Al5P4As (I-4m2), at 1 GPa by revTPSS => calculated smallest direct gap 1.619 eV
MgAgBi (P63mc) by HSE06 hybrid DFT => bulk modulus 54 GPa
cubic CuCoRhTa (F$\bar{4}$3m, #216) by HISS (remark: without LO-TO splitting) => highest zone-center phonon 243 cm-1
monoclinic HPbSI (C2/m, #12) by r²SCAN+rVV10 => mean distance from S to its nearest neighbour 1.347 Å
cubic CoGeSi (F$\bar{4}$3m, #216) by DFT-LDA (remark: without LO-TO splitting) => highest zone-center phonon 304 cm-1
tetragonal Cd$_{2}$RuHf$_{3}$ (P4/mmm, #123) by PET-OMat-S (machine-learned potential) => elastic constant C44 50.14 GPa, Poisson's ratio (Hill average) 0.340, longitudinal speed of sound in a polycrystal 3.620 km/s, transverse speed of sound in a polycrystal 1.781 km/s, elastic Debye temperature 219.3 K
V2Pt3Zn (P4/mmm), -1.5% uniaxial strain along [001] by SevenNet-l3i5 (machine-learned potential) => lowest optical phonon at the zone centre (negative if imaginary) 62.77 cm⁻¹
cubic HgCsCl$_{3}$ by r2SCAN meta-GGA => density of states within about 0.2 eV of the Fermi level 0.069 states/eV per atom
trigonal Fe$_{2}$BaO$_{6}$ (P$\bar{3}$1m, #162) by LAK (remark: not the ground state) => magnetic moment 0.7 μB/atom
monoclinic Sc$_{2}$GeTe$_{4}$ (C2/m, #12) by DFT (PBEsol) => lowest optical phonon at the zone centre (negative if imaginary) 66.98 cm⁻¹, mean lattice thermal conductivity at 300 K 1.737 W/(m K), mean lattice thermal conductivity at 300 K with a single isotope of each element 1.749 W/(m K)
rhombohedral SnPbLi$_{2}$Cl$_{6}$ (R3, #146) by DFT (PBEsol) => volume 24 Å³/atom
As (R-3m) by rVV10 => highest zone-centre vibration of the computed cell 316.5 cm⁻¹
trigonal CaSWO$_{6}$ (P3, #143) by rMS-RPBEl => hole mass (harmonic mean over directions) 6.041 m_e
Cd2Hg2SeS2Te (Pm) by SevenNet-l3i5 (machine-learned potential) (remark: without LO-TO splitting) => highest zone-center phonon 241 cm-1
rhombohedral Cd$_{2}$YAsO$_{6}$ (R3, #146) by HSE06 hybrid DFT => calculated smallest direct gap 3.579 eV
CoNi5Al2 (I4/mmm) by PET-OMat-S (machine-learned potential) => transverse speed of sound in a polycrystal 3.218 km/s, elastic Debye temperature 478.1 K